* TaTi$_{2}$N$_{3}$ in R32, rhombohedral: r²SCAN resistivity times mean free path, ρλ (along c) 14.22 10⁻¹⁶ Ω m²
* TaSi2 in P4/nmm: PBEsol resistivity times mean free path, ρλ (along c) 25.39 10⁻¹⁶ Ω m²
* W3MoRu2 in P4/mmm, on the lattice of Nb3MoRu2: r²SCAN resistivity times mean free path, ρλ (along c) 11.36 10⁻¹⁶ Ω m²
* CuSn$_{2}$Sb in R3m, rhombohedral: r²SCAN resistivity times mean free path, ρλ (along c) 6.335 10⁻¹⁶ Ω m²
* SrAuZn2Ge in I4mm, on the lattice of CaAuZn2Ge: r²SCAN resistivity times mean free path, ρλ (along c) 12.51 10⁻¹⁶ Ω m²
* LaAu$_{2}$ZnAl$_{2}$ in P-3m1, trigonal, keeping the LaAu$_{2}$ZnGa$_{2}$ lattice: r²SCAN resistivity times mean free path, ρλ (along c) 20.30 10⁻¹⁶ Ω m²
* Zr$_{3}$CN$_{2}$ in P-62m, hexagonal: r²SCAN resistivity times mean free path, ρλ (along c) 7.274 10⁻¹⁶ Ω m²
* CoPtGe$_{2}$Si$_{2}$ in R-3m, rhombohedral, keeping the CoNiGe$_{2}$Si$_{2}$ lattice: PBEsol resistivity times mean free path, ρλ (along c) 18.75 10⁻¹⁶ Ω m²
* V$_{2}$Ag$_{2}$C in R-3m, rhombohedral: r²SCAN resistivity times mean free path, ρλ (along c) 15.54 10⁻¹⁶ Ω m²
* Zr$_{2}$PtPdAl$_{2}$ in P-6m2, hexagonal, keeping the Zr$_{2}$PtPdGa$_{2}$ lattice: r²SCAN resistivity times mean free path, ρλ (along c) 4.819 10⁻¹⁶ Ω m²
* YScTe in P4/nmm, tetragonal: PBEsol resistivity times mean free path, ρλ (along c) 19.89 10⁻¹⁶ Ω m², Poisson's ratio (Hill average) 0.287, longitudinal speed of sound in a polycrystal 4.566 km/s, transverse speed of sound in a polycrystal 2.497 km/s, elastic Debye temperature 286.9 K
* Hf$_{2}$NbZn in P4/mmm, tetragonal: PBEsol (remark: doubtful: two programs disagree under PBEsol) resistivity times mean free path, ρλ (along c) 13.45 10⁻¹⁶ Ω m²
* LaIrAu in P-6m2, hexagonal: GAM (remark: doubtful: it relaxed to a cell whose proportions differ from the given one's by over 8%) resistivity times mean free path, ρλ (along c) 45.27 10⁻¹⁶ Ω m²
* SrMgCu2Ga2 in P-3m1: PBEsol resistivity times mean free path, ρλ (along c) 58.27 10⁻¹⁶ Ω m²
* Ag2Cu3In in P-62m: r²SCAN resistivity times mean free path, ρλ (along c) 7.515 10⁻¹⁶ Ω m²
* MoNi2Ga in P4/mmm: r²SCAN resistivity times mean free path, ρλ (along c) 9.970 10⁻¹⁶ Ω m²
* Sc$_{2}$RuNi in P4/mmm, tetragonal: PBEsol resistivity times mean free path, ρλ (along c) 12.74 10⁻¹⁶ Ω m², Poisson's ratio (Hill average) 0.297, longitudinal speed of sound in a polycrystal 5.756 km/s, transverse speed of sound in a polycrystal 3.091 km/s, elastic Debye temperature 411.6 K
* SrZnGa in P6$_{3}$/mmc, hexagonal: r²SCAN resistivity times mean free path, ρλ (along c) 10.11 10⁻¹⁶ Ω m²
* Sc$_{3}$ZrAs$_{2}$ in P-4m2, tetragonal, keeping the Sc$_{3}$ZrSb$_{2}$ lattice: r²SCAN resistivity times mean free path, ρλ (along c) 58.01 10⁻¹⁶ Ω m²
* SrCa$_{2}$Zn$_{3}$ in P4/mmm, tetragonal: r²SCAN resistivity times mean free path, ρλ (along c) 14.35 10⁻¹⁶ Ω m²
* ZrTaB$_{4}$ in P6/mmm, hexagonal, superlattice with 1/1 periodicity: PBEsol resistivity times mean free path, ρλ (along c) 9.761 10⁻¹⁶ Ω m²
* LuSi$_{2}$ (lutetium disilicide) in I4$_{1}$/amd, tetragonal: PBEsol resistivity times mean free path, ρλ (along c) 9.256 10⁻¹⁶ Ω m²
* TiTa$_{3}$C$_{2}$ in P3m1, trigonal: r²SCAN resistivity times mean free path, ρλ (along c) 12.01 10⁻¹⁶ Ω m²
* Cu2AuSn2 in P3m1: r²SCAN resistivity times mean free path, ρλ (along c) 12.80 10⁻¹⁶ Ω m²